First-principles data

compound; space group; method; atomic volume [A^3/atom]
MgCd₂ZnSe₄; No. 82; r²SCAN+rVV10; 26